Calculated properties

At the band alignment in DD-RSH-CAM (as a correction to r2SCAN) level, Sr<sub>5</sub>LaAlHf<sub>3</sub>Ge<sub>2</sub>O<sub>18</sub>(010) [Cm] (against: GaN) (remark: a learned potential puts a cut that couldn't be used 0.20 J/m² lower) shows a barrier for electrons from GaN by DD-RSH-CAM of 2.57 eV, a barrier for holes from GaN by DD-RSH-CAM of 1.53 eV and a limiting barrier from GaN by DD-RSH-CAM of 1.53 eV.